Formula, Space group, Method, Compression modulus [GPa]
Ni3Au2CuSn6, P-3m1, PET-OMat-S (machine-learned potential), 92